DFT results

Task: estimate the r2SCAN+rVV10 result for a 2-atom Ti cluster on Cu(100) (lowest flat-lying form).
Answer: minimum intra-cluster Ti-Ti bond length 2.52 Å, shortest distance to a surface Cu atom 2.55 Å, Bader net charge on the supported cluster (positive = electron-deficient) 1.58 e, net spin magnetisation of the cluster by Hirshfeld partitioning 3.8 μB and adhesion energy relative to the free cluster frozen in its supported geometry (positive = bound) 6.09 eV